First-principles data

* alpha-quartz SiO₂, K in an interstitial position neighboring C substituting for O, charge +1, spin 1, about C1 symmetry, nucleus: K with 6 O at 2.43 to 2.85 Å and 1 C at 2.75 Å, part of the defect, 2.75 Å from the atom with the most spin: r2SCAN on HSE06 geometries (remark: the isotropic part lacks core polarization) isotropic ³⁹K hyperfine coupling a 6.81 MHz, axial ³⁹K hyperfine coupling b (A∥ = a + 2b) 1.12 MHz
* wurtzite AlN in P63mc, K on Al's site, charge +1, spin 3/2, about C3v symmetry, nucleus: K with 5 N at 2.33 to 2.92 Å, part of the defect, 2.33 Å from the atom with the most spin: DD-PBE0 on HSE06 geometries (remark: a state with opposed spins is lower; the ground state is unsure; the isotropic part lacks core polarization) isotropic ³⁹K hyperfine coupling a 21.3 MHz, axial ³⁹K hyperfine coupling b (A∥ = a + 2b) -1.71 MHz